DFT results

formula; symmetry; method; Wulff-averaged surface energy [J/m²]; area fraction of the dominant facet family in the Wulff shape [%]; flatness of the equilibrium crystal shape; elongation ratio of the Wulff shape; ECS sphericity; ΔEf (5 nm particle) [eV/atom]
Ti10O13; C2/m; DFT-r2SCAN; 1.10; 36; 1.01; 1.16; 0.82; -2.896